Task: estimate the HSE06 + SOC result for holes in Al2SbP (P-4m2).
Answer: Seebeck coefficient at 300 K (doping 1e+18 per cm³) 351 μV/K, Seebeck coefficient at 300 K (doping 1e+19 per cm³) 179 μV/K, Seebeck coefficient at 300 K (doping 1e+20 per cm³) 96 μV/K and Seebeck coefficient at 300 K (doping 1e+21 per cm³) 52 μV/K